Relaxed structures from a DFT study of Ti5Si3 (P63/mcm); Mn5Si3-type structure, in shear on (01-10) along [2-1-10]

They can include metastable forms, forms that only their symmetry keeps from distorting, and reference structures, such as a clean host or a free molecule. Many lattices were held, and may come from another functional.

The crystal (Ti5Si3), relaxed in r2SCAN with its shear strain held at 1.4% and its other strains free:
{"group": "P2_1/m", "cell": {"a": 7.402, "b": 5.111, "c": 7.446, "beta": 119.39}, "sites": [["Si", "2e", 0.0007, 0.25, 0.3922], ["Si", "2e", 0.3908, 0.75, 0.3911], ["Si", "2e", 0.3928, 0.25, 0.0003], ["Ti", "2e", 0.0009, 0.25, 0.7498], ["Ti", "2e", 0.2479, 0.75, 0.9995], ["Ti", "2e", 0.2537, 0.25, 0.2533], ["Ti", "4f", 0.3333, 0.5, 0.6674]]}

The crystal (Ti5Si3), relaxed in r2SCAN with its shear strain held at 3.5% and its other strains free:
{"group": "P2_1/m", "cell": {"a": 7.339, "b": 5.112, "c": 7.445, "beta": 118.46}, "sites": [["Si", "2e", 0.0016, 0.25, 0.3929], ["Si", "2e", 0.3892, 0.75, 0.39], ["Si", "2e", 0.3942, 0.25, 0.0007], ["Ti", "2e", 0.0023, 0.25, 0.7507], ["Ti", "2e", 0.2436, 0.75, 0.9988], ["Ti", "2e", 0.2579, 0.25, 0.2568], ["Ti", "4f", 0.3333, 0.5, 0.6684]]}

The crystal (Ti5Si3), relaxed in r2SCAN with its shear strain held at 7% and its other strains free:
{"group": "P2_1/m", "cell": {"a": 7.243, "b": 5.113, "c": 7.44, "beta": 116.82}, "sites": [["Si", "2e", 0.003, 0.25, 0.3945], ["Si", "2e", 0.3864, 0.75, 0.388], ["Si", "2e", 0.3962, 0.25, 0.0014], ["Ti", "2e", 0.0043, 0.25, 0.753], ["Ti", "2e", 0.237, 0.75, 0.9976], ["Ti", "2e", 0.2645, 0.25, 0.2626], ["Ti", "4f", 0.3332, 0.5, 0.6701]]}

The crystal (Ti5Si3), relaxed in r2SCAN with its shear strain held at 10.5% and its other strains free:
{"group": "P2_1/m", "cell": {"a": 7.162, "b": 5.115, "c": 7.43, "beta": 115.1}, "sites": [["Si", "2e", 0.0042, 0.25, 0.3967], ["Si", "2e", 0.3835, 0.75, 0.386], ["Si", "2e", 0.3976, 0.25, 0.0018], ["Ti", "2e", 0.0062, 0.25, 0.7564], ["Ti", "2e", 0.2315, 0.75, 0.9963], ["Ti", "2e", 0.2706, 0.25, 0.2682], ["Ti", "4f", 0.3329, 0.5, 0.6716]]}

The crystal (Ti5Si3), relaxed in r2SCAN with its shear strain held at 14% and its other strains free:
{"group": "P2_1/m", "cell": {"a": 7.093, "b": 5.117, "c": 7.423, "beta": 113.33}, "sites": [["Si", "2e", 0.0051, 0.25, 0.3988], ["Si", "2e", 0.3807, 0.75, 0.384], ["Si", "2e", 0.3987, 0.25, 0.0021], ["Ti", "2e", 0.008, 0.25, 0.7596], ["Ti", "2e", 0.2272, 0.75, 0.9955], ["Ti", "2e", 0.2762, 0.25, 0.2734], ["Ti", "4f", 0.3325, 0.5001, 0.6729]]}

The crystal (Ti5Si3), relaxed in r2SCAN with its shear strain held at 17.5% and its other strains free:
{"group": "P2_1/m", "cell": {"a": 7.037, "b": 5.122, "c": 7.414, "beta": 111.5}, "sites": [["Si", "2e", 0.0058, 0.25, 0.4008], ["Si", "2e", 0.3778, 0.75, 0.3819], ["Si", "2e", 0.3991, 0.25, 0.002], ["Ti", "2e", 0.009, 0.25, 0.7619], ["Ti", "2e", 0.2243, 0.75, 0.9949], ["Ti", "2e", 0.2817, 0.25, 0.2783], ["Ti", "4f", 0.3322, 0.5002, 0.674]]}

The crystal (Ti5Si3), relaxed in r2SCAN with its shear strain held at 21% and its other strains free:
{"group": "P2_1/m", "cell": {"a": 6.996, "b": 5.129, "c": 7.402, "beta": 109.6}, "sites": [["Si", "2e", 0.0059, 0.25, 0.4021], ["Si", "2e", 0.375, 0.75, 0.3794], ["Si", "2e", 0.3988, 0.25, 0.0016], ["Ti", "2e", 0.0099, 0.25, 0.7644], ["Ti", "2e", 0.2228, 0.75, 0.995], ["Ti", "2e", 0.2876, 0.25, 0.2836], ["Ti", "4f", 0.3315, 0.5003, 0.6745]]}

The crystal (Ti5Si3), relaxed in r2SCAN with its shear strain held at 24.5% and its other strains free:
{"group": "P2_1/m", "cell": {"a": 6.97, "b": 5.138, "c": 7.387, "beta": 107.65}, "sites": [["Si", "2e", 0.0058, 0.25, 0.403], ["Si", "2e", 0.372, 0.75, 0.3766], ["Si", "2e", 0.3975, 0.25, 0.0007], ["Ti", "2e", 0.0102, 0.25, 0.7666], ["Ti", "2e", 0.2228, 0.75, 0.9955], ["Ti", "2e", 0.2935, 0.25, 0.289], ["Ti", "4f", 0.3307, 0.5003, 0.6746]]}

The crystal (Ti5Si3), relaxed in r2SCAN with its shear strain held at 29.75% and its other strains free:
{"group": "P2_1/m", "cell": {"a": 6.965, "b": 5.177, "c": 7.34, "beta": 104.57}, "sites": [["Si", "2e", 0.002, 0.25, 0.396], ["Si", "2e", 0.3658, 0.75, 0.3683], ["Si", "2e", 0.3867, 0.25, 0.9929], ["Ti", "2e", 0.0096, 0.25, 0.7668], ["Ti", "2e", 0.2288, 0.75, 0.9958], ["Ti", "2e", 0.3033, 0.25, 0.2961], ["Ti", "4f", 0.3302, 0.0005, 0.6668]]}

The crystal (Ti5Si3), relaxed in r2SCAN with its shear strain held at 28% and its other strains free:
{"group": "P2_1/m", "cell": {"a": 6.961, "b": 5.16, "c": 7.353, "beta": 105.59}, "sites": [["Si", "2e", 0.0026, 0.25, 0.3995], ["Si", "2e", 0.3661, 0.75, 0.3696], ["Si", "2e", 0.3934, 0.25, 0.9963], ["Ti", "2e", 0.0122, 0.25, 0.7687], ["Ti", "2e", 0.2236, 0.75, 0.9937], ["Ti", "2e", 0.2975, 0.25, 0.2919], ["Ti", "4f", 0.3316, 0.5, 0.669]]}

The crystal (Ti5Si3), relaxed in PBEsol with its shear strain held at 1.4% and its other strains free:
{"group": "P2_1/m", "cell": {"a": 7.362, "b": 5.069, "c": 7.406, "beta": 119.39}, "sites": [["Si", "2e", 0.0007, 0.25, 0.3929], ["Si", "2e", 0.3913, 0.75, 0.3917], ["Si", "2e", 0.3935, 0.25, 0.0003], ["Ti", "2e", 0.001, 0.25, 0.7508], ["Ti", "2e", 0.2468, 0.75, 0.9995], ["Ti", "2e", 0.2528, 0.25, 0.2524], ["Ti", "4f", 0.3333, 0, 0.6674]]}

The crystal (Ti5Si3), relaxed in PBEsol with its shear strain held at 3.5% and its other strains free:
{"group": "P2_1/m", "cell": {"a": 7.299, "b": 5.07, "c": 7.406, "beta": 118.46}, "sites": [["Si", "2e", 0.0017, 0.25, 0.3935], ["Si", "2e", 0.3896, 0.75, 0.3905], ["Si", "2e", 0.395, 0.25, 0.0008], ["Ti", "2e", 0.0024, 0.25, 0.7517], ["Ti", "2e", 0.2423, 0.75, 0.9988], ["Ti", "2e", 0.2572, 0.25, 0.256], ["Ti", "4f", 0.3333, 0.5, 0.6685]]}

The crystal (Ti5Si3), relaxed in PBEsol with its shear strain held at 7% and its other strains free:
{"group": "P2_1/m", "cell": {"a": 7.203, "b": 5.071, "c": 7.402, "beta": 116.84}, "sites": [["Si", "2e", 0.0033, 0.25, 0.3951], ["Si", "2e", 0.3866, 0.75, 0.3885], ["Si", "2e", 0.397, 0.25, 0.0014], ["Ti", "2e", 0.0045, 0.25, 0.7538], ["Ti", "2e", 0.2354, 0.75, 0.9976], ["Ti", "2e", 0.2641, 0.25, 0.262], ["Ti", "4f", 0.3332, 0.5, 0.6702]]}

The crystal (Ti5Si3), relaxed in PBEsol with its shear strain held at 10.5% and its other strains free:
{"group": "P2_1/m", "cell": {"a": 7.121, "b": 5.073, "c": 7.395, "beta": 115.13}, "sites": [["Si", "2e", 0.0046, 0.25, 0.3973], ["Si", "2e", 0.3836, 0.75, 0.3865], ["Si", "2e", 0.3985, 0.25, 0.0019], ["Ti", "2e", 0.0064, 0.25, 0.7568], ["Ti", "2e", 0.2297, 0.75, 0.9965], ["Ti", "2e", 0.2704, 0.25, 0.2677], ["Ti", "4f", 0.3331, 0.5, 0.6719]]}

The crystal (Ti5Si3), relaxed in PBEsol with its shear strain held at 14% and its other strains free:
{"group": "P2_1/m", "cell": {"a": 7.052, "b": 5.074, "c": 7.388, "beta": 113.36}, "sites": [["Si", "2e", 0.0055, 0.25, 0.3997], ["Si", "2e", 0.3809, 0.75, 0.3847], ["Si", "2e", 0.3996, 0.25, 0.0023], ["Ti", "2e", 0.0079, 0.25, 0.7598], ["Ti", "2e", 0.2258, 0.75, 0.9958], ["Ti", "2e", 0.276, 0.25, 0.2728], ["Ti", "4f", 0.3326, 0.5001, 0.6733]]}

The crystal (Ti5Si3), relaxed in PBEsol with its shear strain held at 17.5% and its other strains free:
{"group": "P2_1/m", "cell": {"a": 6.994, "b": 5.077, "c": 7.38, "beta": 111.54}, "sites": [["Si", "2e", 0.0063, 0.25, 0.4017], ["Si", "2e", 0.3781, 0.75, 0.3826], ["Si", "2e", 0.4002, 0.25, 0.0023], ["Ti", "2e", 0.0092, 0.25, 0.7623], ["Ti", "2e", 0.2229, 0.75, 0.9958], ["Ti", "2e", 0.2821, 0.25, 0.2784], ["Ti", "4f", 0.332, 0.5003, 0.6745]]}

The crystal (Ti5Si3), relaxed in PBEsol with its shear strain held at 21% and its other strains free:
{"group": "P2_1/m", "cell": {"a": 6.952, "b": 5.082, "c": 7.371, "beta": 109.66}, "sites": [["Si", "2e", 0.0067, 0.25, 0.4036], ["Si", "2e", 0.3754, 0.75, 0.3805], ["Si", "2e", 0.4001, 0.25, 0.0022], ["Ti", "2e", 0.01, 0.25, 0.7649], ["Ti", "2e", 0.2217, 0.75, 0.9961], ["Ti", "2e", 0.288, 0.25, 0.2838], ["Ti", "4f", 0.3312, 0.5004, 0.6754]]}

The crystal (Ti5Si3), relaxed in PBEsol with its shear strain held at 24.5% and its other strains free:
{"group": "P2_1/m", "cell": {"a": 6.925, "b": 5.088, "c": 7.356, "beta": 107.71}, "sites": [["Si", "2e", 0.0068, 0.25, 0.4053], ["Si", "2e", 0.3724, 0.75, 0.3781], ["Si", "2e", 0.3989, 0.25, 0.0014], ["Ti", "2e", 0.0104, 0.25, 0.7674], ["Ti", "2e", 0.2219, 0.75, 0.9973], ["Ti", "2e", 0.2944, 0.25, 0.29], ["Ti", "4f", 0.3303, 0.5005, 0.676]]}

The crystal (Ti5Si3), relaxed in PBEsol with its shear strain held at 29.75% and its other strains free:
{"group": "P2_1/m", "cell": {"a": 6.915, "b": 5.118, "c": 7.313, "beta": 104.64}, "sites": [["Si", "2e", 0.0053, 0.25, 0.4013], ["Si", "2e", 0.3677, 0.75, 0.3725], ["Si", "2e", 0.3895, 0.25, 0.997], ["Ti", "2e", 0.0087, 0.25, 0.7681], ["Ti", "2e", 0.2288, 0.75, 0.0001], ["Ti", "2e", 0.3068, 0.25, 0.3005], ["Ti", "4f", 0.3286, 0.0002, 0.6726]]}

The crystal (Ti5Si3), relaxed in PBEsol with its shear strain held at 30.63% and its other strains free:
{"group": "P2_1/m", "cell": {"a": 6.916, "b": 5.127, "c": 7.302, "beta": 104.11}, "sites": [["Si", "2e", 0.0047, 0.25, 0.3999], ["Si", "2e", 0.367, 0.75, 0.3711], ["Si", "2e", 0.3869, 0.25, 0.995], ["Ti", "2e", 0.0079, 0.25, 0.7676], ["Ti", "2e", 0.2304, 0.75, 0], ["Ti", "2e", 0.3088, 0.25, 0.3013], ["Ti", "4f", 0.3283, 0.0004, 0.6709]]}

The crystal (Ti5Si3), relaxed in PBEsol with its shear strain held at 28.88% and its other strains free:
{"group": "P2_1/m", "cell": {"a": 6.916, "b": 5.111, "c": 7.324, "beta": 105.16}, "sites": [["Si", "2e", 0.0055, 0.25, 0.4023], ["Si", "2e", 0.3681, 0.75, 0.3734], ["Si", "2e", 0.3915, 0.25, 0.998], ["Ti", "2e", 0.0093, 0.25, 0.7684], ["Ti", "2e", 0.2271, 0.75, 0.9998], ["Ti", "2e", 0.3052, 0.25, 0.2995], ["Ti", "4f", 0.3288, 0, 0.6735]]}

The crystal (Ti5Si3), relaxed in PBEsol with its shear strain held at 29.32% and its other strains free:
{"group": "P2_1/m", "cell": {"a": 6.916, "b": 5.115, "c": 7.316, "beta": 104.89}, "sites": [["Si", "2e", 0.0053, 0.25, 0.4017], ["Si", "2e", 0.3679, 0.75, 0.3728], ["Si", "2e", 0.3907, 0.25, 0.9975], ["Ti", "2e", 0.009, 0.25, 0.7683], ["Ti", "2e", 0.2279, 0.75, 0.9998], ["Ti", "2e", 0.3059, 0.25, 0.2996], ["Ti", "4f", 0.3287, 0.0002, 0.6729]]}

The crystal (Ti5Si3), relaxed in PBEsol with its shear strain held at 30.19% and its other strains free:
{"group": "P2_1/m", "cell": {"a": 6.906, "b": 5.113, "c": 7.298, "beta": 104.36}, "sites": [["Si", "2e", 0.002, 0.25, 0.4019], ["Si", "2e", 0.3571, 0.75, 0.3587], ["Si", "2e", 0.3921, 0.25, 0.9875], ["Ti", "2e", 0.0174, 0.25, 0.7731], ["Ti", "2e", 0.2189, 0.75, 0.9866], ["Ti", "2e", 0.2935, 0.25, 0.2832], ["Ti", "4f", 0.3334, 0.0004, 0.6597]]}

The crystal (Ti5Si3), relaxed in PBEsol with its shear strain held at 28% and its other strains free:
{"group": "P2_1/m", "cell": {"a": 6.914, "b": 5.106, "c": 7.325, "beta": 105.66}, "sites": [["Si", "2e", 0.0052, 0.25, 0.4031], ["Si", "2e", 0.3676, 0.75, 0.3728], ["Si", "2e", 0.3943, 0.25, 0.9982], ["Ti", "2e", 0.0109, 0.25, 0.7692], ["Ti", "2e", 0.2242, 0.75, 0.9974], ["Ti", "2e", 0.301, 0.25, 0.2954], ["Ti", "4f", 0.33, 0.5001, 0.6728]]}

The crystal (Ti5Si3), relaxed in RPBE with its shear strain held at 1.4% and its other strains free:
{"group": "P2_1/m", "cell": {"a": 7.471, "b": 5.17, "c": 7.516, "beta": 119.39}, "sites": [["Si", "2e", 0.0006, 0.25, 0.3922], ["Si", "2e", 0.3908, 0.75, 0.3912], ["Si", "2e", 0.3928, 0.25, 0.0003], ["Ti", "2e", 0.0009, 0.25, 0.7496], ["Ti", "2e", 0.2481, 0.75, 0.9995], ["Ti", "2e", 0.2538, 0.25, 0.2534], ["Ti", "4f", 0.3333, 0, 0.6674]]}

The crystal (Ti5Si3), relaxed in RPBE with its shear strain held at 3.5% and its other strains free:
{"group": "P2_1/m", "cell": {"a": 7.408, "b": 5.17, "c": 7.515, "beta": 118.46}, "sites": [["Si", "2e", 0.1058, 0.75, 0.4993], ["Si", "2e", 0.1108, 0.25, 0.11], ["Si", "2e", 0.4985, 0.75, 0.1072], ["Ti", "2e", 0.242, 0.75, 0.2431], ["Ti", "2e", 0.2562, 0.25, 0.5011], ["Ti", "2e", 0.4978, 0.75, 0.7496], ["Ti", "4f", 0.1667, 0, 0.8316]]}

The crystal (Ti5Si3), relaxed in RPBE with its shear strain held at 7% and its other strains free:
{"group": "P2_1/m", "cell": {"a": 7.311, "b": 5.172, "c": 7.512, "beta": 116.84}, "sites": [["Si", "2e", 0.1038, 0.75, 0.4987], ["Si", "2e", 0.1136, 0.25, 0.1119], ["Si", "2e", 0.4971, 0.75, 0.1056], ["Ti", "2e", 0.2354, 0.75, 0.2373], ["Ti", "2e", 0.2629, 0.25, 0.5023], ["Ti", "2e", 0.4957, 0.75, 0.7474], ["Ti", "4f", 0.1668, 0, 0.8299]]}

The crystal (Ti5Si3), relaxed in RPBE with its shear strain held at 10.5% and its other strains free:
{"group": "P2_1/m", "cell": {"a": 7.228, "b": 5.173, "c": 7.506, "beta": 115.13}, "sites": [["Si", "2e", 0.004, 0.25, 0.3964], ["Si", "2e", 0.3837, 0.75, 0.3862], ["Si", "2e", 0.3975, 0.25, 0.0016], ["Ti", "2e", 0.0061, 0.25, 0.7553], ["Ti", "2e", 0.2318, 0.75, 0.9967], ["Ti", "2e", 0.2707, 0.25, 0.2682], ["Ti", "4f", 0.3331, 0.5001, 0.6716]]}

The crystal (Ti5Si3), relaxed in RPBE with its shear strain held at 14% and its other strains free:
{"group": "P2_1/m", "cell": {"a": 7.159, "b": 5.176, "c": 7.498, "beta": 113.35}, "sites": [["Si", "2e", 0.005, 0.25, 0.3987], ["Si", "2e", 0.3809, 0.75, 0.3843], ["Si", "2e", 0.3984, 0.25, 0.0018], ["Ti", "2e", 0.0075, 0.25, 0.7584], ["Ti", "2e", 0.2276, 0.75, 0.9958], ["Ti", "2e", 0.2762, 0.25, 0.2733], ["Ti", "4f", 0.3328, 0.5001, 0.673]]}

The crystal (Ti5Si3), relaxed in RPBE with its shear strain held at 17.5% and its other strains free:
{"group": "P2_1/m", "cell": {"a": 7.104, "b": 5.179, "c": 7.491, "beta": 111.52}, "sites": [["Si", "2e", 0.1011, 0.75, 0.4982], ["Si", "2e", 0.1218, 0.25, 0.1178], ["Si", "2e", 0.4944, 0.75, 0.0993], ["Ti", "2e", 0.2181, 0.75, 0.2217], ["Ti", "2e", 0.2752, 0.25, 0.5046], ["Ti", "2e", 0.4912, 0.75, 0.739], ["Ti", "4f", 0.1678, 0.0003, 0.826]]}

The crystal (Ti5Si3), relaxed in RPBE with its shear strain held at 21% and its other strains free:
{"group": "P2_1/m", "cell": {"a": 7.062, "b": 5.185, "c": 7.484, "beta": 109.65}, "sites": [["Si", "2e", 0.1014, 0.75, 0.4987], ["Si", "2e", 0.1246, 0.25, 0.1199], ["Si", "2e", 0.4942, 0.75, 0.0976], ["Ti", "2e", 0.2128, 0.75, 0.2165], ["Ti", "2e", 0.2764, 0.25, 0.5043], ["Ti", "2e", 0.4905, 0.75, 0.7368], ["Ti", "4f", 0.1684, 0.0004, 0.8252]]}

The crystal (Ti5Si3), relaxed in RPBE with its shear strain held at 24.5% and its other strains free:
{"group": "P2_1/m", "cell": {"a": 7.038, "b": 5.193, "c": 7.47, "beta": 107.7}, "sites": [["Si", "2e", 0.0055, 0.25, 0.4029], ["Si", "2e", 0.3726, 0.75, 0.3774], ["Si", "2e", 0.3968, 0.25, 0.0002], ["Ti", "2e", 0.0097, 0.25, 0.7652], ["Ti", "2e", 0.2244, 0.75, 0.9968], ["Ti", "2e", 0.2935, 0.25, 0.2892], ["Ti", "4f", 0.3307, 0.5005, 0.6746]]}

The crystal (Ti5Si3), relaxed in RPBE with its shear strain held at 29.75% and its other strains free:
{"group": "P2_1/m", "cell": {"a": 7.037, "b": 5.23, "c": 7.426, "beta": 104.62}, "sites": [["Si", "2e", 0.0031, 0.25, 0.8967], ["Si", "2e", 0.3679, 0.75, 0.8705], ["Si", "2e", 0.3845, 0.25, 0.4922], ["Ti", "2e", 0.0071, 0.25, 0.2642], ["Ti", "2e", 0.2324, 0.75, 0.4985], ["Ti", "2e", 0.3044, 0.25, 0.7966], ["Ti", "4f", 0.329, 0.0004, 0.1679]]}

The crystal (Ti5Si3), relaxed in RPBE with its shear strain held at 28% and its other strains free:
{"group": "P2_1/m", "cell": {"a": 7.034, "b": 5.213, "c": 7.441, "beta": 105.65}, "sites": [["Si", "2e", 0.0039, 0.25, 0.3999], ["Si", "2e", 0.3688, 0.75, 0.3725], ["Si", "2e", 0.3908, 0.25, 0.9962], ["Ti", "2e", 0.0091, 0.25, 0.7658], ["Ti", "2e", 0.2279, 0.75, 0.9975], ["Ti", "2e", 0.3006, 0.25, 0.2947], ["Ti", "4f", 0.3298, 0.5, 0.671]]}
